Mg segregated at the Σ9 (114)[11̄0] symmetric tilt grain boundary in fcc Ir, one solute atom per 1.25 nm² by RPBE (remark: the same calculation in r2SCAN missed its lab check) => E_seg,min (from a bulk Ir substitutional site, negative if bound) -0.75 eV
sulfur at the coincidence-lattice interface between Ir(111) and the N-terminated (0001̄) face of wurtzite-structure AlN, substituting on the most open Ir site, one solute atom per 0.77 nm², matched at 4:3 surface cells, rotated by 30°, AlN strained by 1% and 1% by r2SCAN (remark: not checked against measurements; an idealized interface, with no sites tried inside the AlN) => energy change on moving the solute from a substitutional site in bulk Ir to the segregation site -1.98 eV
interfacial Ni in the Ir(111)/Al₂O₃(0001) coincidence interface (alpha polymorph of Al₂O₃, Al-terminated), one solute atom per 0.77 nm², matched at 3:1 surface cells, rotated by 30°, Al2O3 strained by -1.1% and -1.1% by r2SCAN (remark: not checked against measurements; an idealized interface, with no sites tried inside the Al2O3; the cell's two interfaces act on each other across the thin layer) => E_seg,min (from a bulk Ir substitutional site, negative if bound) -0.32 eV
Cu at the coincidence interface of Ir(111) with bcc Ta(110), substituting on the most open Ir site, one solute atom per 0.77 nm², matched at 6:5 surface cells, rotated by 19.5°, Ta strained by 0.8% and -1.3% by r2SCAN (remark: not checked against measurements; an idealized interface, with no sites tried inside the Ta) => energy change on moving the solute from a substitutional site in bulk Ir to the segregation site 0.13 eV